DFT results

[PBEsol] In2BAl2P5 (I-4m2): bulk modulus = 86 GPa
[PBEsol] Cr3Ni2 (P4/mmm) (remark: doubtful): bulk modulus = 186 GPa
[PBEsol] AgPt2Fe (P4/mmm, no. 123): bulk modulus = 203 GPa
[PET-OMAD-S (machine-learned potential)] ordered Mg0.5Hg0.5S0.75Se0.25 (R3m, no. 160): bulk modulus = 54 GPa
[PBEsol] Ni3Y2 (Cmce, no. 64), on the lattice of Sc2Ni3: bulk modulus = 187 GPa
[PET-OMat-S (machine-learned potential)] Cd2CaS3 (C2/m, no. 12), on the lattice of CaMg2S3: bulk modulus = 99 GPa
[MACE-MPA-0 (machine-learned potential)] Ag4Mg6Ba (P-6m2, no. 187): bulk modulus = 39 GPa
[r2SCAN+D3(BJ)] ScSbSeTe2 (R3m): bulk modulus = 36 GPa